Simulation summary

Sc3Zr3TaN8 in P2/m; r2SCAN meta-GGA; plasma energy (minimum over polarisation directions): 4.00 eV; ratio of the two largest principal plasma energies (smaller/larger): 0.93; solar absorptance of a flat surface: 58 %; T_vis (daylight, 10 nm thick film): 82 %; −ε1/ε2 at 633 nm: 0.00; power reflection coefficient at 633 nm: 9 %
Al2WCN2 in P3m1, wavelength: 555, thickness: 200; DFT (PBEsol); plasma energy (minimum over polarisation directions): 0.03 eV; ratio of the two largest principal plasma energies (smaller/larger): 1; power reflection coefficient at 555 nm: 21 %; −ε1/ε2 at 555 nm: 0.00; L* value: 53; a* value: 3
Cs3Ge in I-43m, wavelength: 555, thickness: 200; r2SCAN meta-GGA; plasma energy (minimum over polarisation directions): 1.53 eV; ratio of the two largest principal plasma energies (smaller/larger): 1; photon-energy span of the optically clear window above the lowest-lying plasmon mode: 0.00 eV; power reflection coefficient at 555 nm: 10 %; −ε1/ε2 at 555 nm: 0.00; L* value: 38
Na2Sb5O12 in R3; r2SCAN meta-GGA; plasma energy (minimum over polarisation directions): 0.15 eV; ratio of the two largest principal plasma energies (smaller/larger): 1; solar absorptance of a flat surface: 86 %; T_vis (daylight, 200 nm thick film): 36 %; −ε1/ε2 at 555 nm: 0.00; power reflection coefficient at 555 nm: 10 %